* 2H-AgAlO2: r2SCAN0 calculated minimum direct band gap 5.273 eV
* ZnTiBr6 in Fm-3m: GGA-PBEsol isotropic shear modulus μ (Hill approximation) 15.01 GPa, aggregate Young's modulus Y (VRH) 39.69 GPa, elastic stiffness constant C11 64.62 GPa, elastic stiffness constant C12 23.65 GPa, elastic stiffness constant C44 12.16 GPa